DFT results

Formula  Symmetry  Theory  ħω_p (intraband, unscreened) [eV]  Minimum principal-axis bare plasma energy ħω_p,min [eV]  Lowest plasmon energy [eV]  Total solar absorptance of an opaque surface [%]  Visible light transmission (VLT) through a 10 nm film [%]  Spectral width of the indefinite-permittivity range [eV]
Ga$_3$PtZr$_3$  C2/m  r²SCAN  2.74  2.26  15.77  46  28  0.00
MgCoZn2  I4/mmm  r²SCAN  4.90  3.74  13.89  42  15  0.00